Simulation summary

Calculations on an O atom (bonded to 3 In and 1 Ga; 3.29 Å from the defect) at interstitial H (charge -1; as H on metal; nearest metals Zn at 1.7 Å, In at 1.9 Å, Zn at 2.4 Å, In at 3.1 Å and Ga at 3.5 Å) in InGaZnO₄ in the amorphous phase with HSE06 on r2SCAN geometries (remark: such values missed their lab check; a learned potential made the glass; usually not the lowest form at this charge; the sign means little, as η is near 1) yield a ¹⁷O quadrupole coupling C_Q (eQV_zz/h) of -2.34 MHz.